Formula & Space group & Theory & Lowest optical phonon at the zone centre (negative if imaginary) [cm⁻¹] & Mean electronic relative permittivity & Long-wavelength refractive index (mean over directions) \\
\hline
H8NC3Cl & P21/c & DFT-r2SCAN & 34.38 & 2.442 & 1.563 \\